First-principles data

Formula & Space group & System & Functional & p-projected spin magnetization within the atom's PAW sphere [electrons] \\
\hline
monoclinic HfO2 & P21/c & La on Hf's site next to Sn on Hf's site, charge 0, spin 1/2, about C1 symmetry, nucleus: O with 1 Sn at 2.00 Å, 1 Hf at 2.09 Å, 1 O at 2.14 Å and 1 La at 2.41 Å, 2.14 Å from the atom with the most spin & HSE06 hybrid DFT & 0.323 \\
θ-Al2O3 & C2/m & vacancy of Al next to interstitial H, charge +1, spin 3/2, on the Al site with 4 O at a mean 1.77 Å, about Cs symmetry, nucleus: O with 3 Al at 1.80 to 1.94 Å, 3.0 Å from the atom with the most spin, mean of 2 alike & HSE06 hybrid DFT & 0.411 \\
ZrHfO$_4$ & Pc & nearest-neighbor W$_{\mathrm{Hf}}$–Ga$_{\mathrm{Hf}}$ pair, polar orthorhombic phase, Hf and Zr in alternate (001) planes, charge -1, spin 1, about C1 symmetry, nucleus: O with 1 W at 2.05 Å, 1 Hf at 2.11 Å and 1 Zr at 2.15 Å, 2.05 Å from the atom with the most spin & HSE06 hybrid DFT & 0.017 \\